Crystal, Theory, Remark, Result
Ir_1 on Cu(111), PBEsol, the same calculation in r2SCAN+rVV10 missed its lab check on barriers, hopping diffusion barrier in the easiest direction 0.091 eV
"Mo/Ru(0001) (single Mo adatom, 0.25 ML C)", RPBE, not checked against measurements; the added element's arrangement is assumed, hopping diffusion barrier in the easiest direction 0.527 eV
lone Mo adatom on an Cr-doped Mo(110) surface (1/4 of top-layer sites substituted), PBEsol, not checked against measurements; the added element's arrangement is assumed, hopping diffusion barrier in the easiest direction 1.151 eV; barrier for exchange with a surface atom 1.605 eV
Re_1 on W(110), PBEsol, the same calculation in r2SCAN+rVV10 missed its lab check on barriers, hopping diffusion barrier in the easiest direction 1.047 eV